DFT results

Within DFT-PBEsol, trigonal Hg6SeS2Te3 (P31m, trigonal) is found to have an energy of formation of -0.14 eV/atom.
Within DFT-PBEsol, Y3AlN4 (Cmmm) (Imma order) is found to have an energy of formation of -1.54 eV/atom.
Within DFT-PBEsol, TiWRuCu (P4mm) is found to have an energy of formation of 0.04 eV/atom.
MnW2Si (Fm-3m) was studied in DFT-PBEsol (remark: not the ground state), where its energy of formation equals 0.06 eV/atom.
Within PBE+U, monoclinic BaAgMnF6 (Cc, monoclinic) is found to have an energy of formation of -2.92 eV/atom.
Within DFT-r2SCAN, SnC (P63mc) (started as P63mc (form 1)) is found to have an energy of formation of 0.69 eV/atom.
Within PBE+D3(BJ), Hf3V2S10 (P-3m1) is found to have an energy of formation of -1.34 eV/atom.
Within revPBE+D3, trigonal Al6PAs5 (P3m1, trigonal) (remark: doubtful: it includes the strain energy of another functional's geometry) is found to have an energy of formation of -0.51 eV/atom.
Within LAK, orthorhombic Hf2ZrTaSi4 (Pmm2, orthorhombic) (remark: doubtful: it includes the strain energy of another functional's geometry) is found to have an energy of formation of -0.32 eV/atom.
Hf3Ti5N8 (P2/m) was studied in PET-OMat-S (machine-learned potential), where its energy of formation equals -1.78 eV/atom.
monoclinic Mg3Zn5O8 (C2, monoclinic) was studied in DFT-PBE, where its energy of formation equals -1.88 eV/atom.
tetragonal CaSnHf2O6 (P4/mmm, tetragonal) was studied in SevenNet-l3i5 (machine-learned potential), where its energy of formation equals -2.84 eV/atom.
Within DFT-r2SCAN, trigonal IrFe2Ni (P3m1, trigonal) (remark: doubtful: it includes the strain energy of another functional's geometry) is found to have an energy of formation of 0.08 eV/atom.
GeSnSi2O8 (P3) was studied in SevenNet-0 (machine-learned potential), where its energy of formation equals -2.15 eV/atom.
KLaTi2O6 (Amm2) was studied in AM05, where its energy of formation equals -3.15 eV/atom.
GaBiO3 (R-3c) was studied in DFT-r2SCAN (remark: doubtful: it includes the strain energy of another functional's geometry), where its energy of formation equals -1.64 eV/atom.